Crystal & Symmetry & Case & Functional & Result \\
\hline
KFeO₆Br & P312, no. 149 & 5 GPa & r2SCAN & net magnetic moment μ 0.22 Bohr magnetons per atom \\
In₃Ga₂AlP₆ & Pm, no. 6 & [010]–[100] shear strain: +6.75% & r2SCAN & average electron effective mass 0.20 m0 \\
Cu₄P₃S₄ & P1̄, no. 2 & - & PET-OMAD-S (machine-learned potential) & formation energy per atom -0.24 eV per atom \\
CaBiO₃ & R3̄, no. 148 & - & r2SCAN & orientationally averaged effective hole mass (harmonic average) 1.345 m0; median energy of optical excitations 5.255 eV \\